## oxidative addition reaction IrCl(CO)2 + SiH2Cl2 → Ir(SiH2Cl)Cl2(CO)2 in the gas phase
PW6B95-D3(BJ)//ωB97X-D3(BJ) results
remark: the same calculation in ωB97M-V missed its lab check on activation energies
activation enthalpy at 298 K (from separated reactants, singlet path): -38.1 kJ/mol

## gas-phase dissociation AsH2Et → AsH2 + C2H5
B2GP-PLYP-D3(BJ)//ωB97X-D3(BJ) results
remark: not checked against measurements
bond dissociation energy at 0 K: 2.51 eV

## c-indium sesquioxide, gallium on the indium site (GaIn), charge +1, spin 1/2, on the In site with 6 O at a mean 2.18 Å, about C1 symmetry, nucleus: O with 4 In at 2.12 to 2.32 Å, 2.69 Å from the atom with the most spin
r²SCAN on HSE06 geometries results
quadrupole coupling eQVzz/h of ¹⁷O: -2.50 MHz
net spin on the atom (in its Voronoi cell): 0.161 electrons

## gas-phase dissociative ionization e⁻ + Nb(NtBu)(OH)2 → Nb(OH)2 + NtBu⁺ (rearranged) + 2 e⁻
B2GP-PLYP-D3(BJ)//ωB97X-D3(BJ) results
remark: not checked against measurements
thermochemical threshold energy at 0 K: 11.45 eV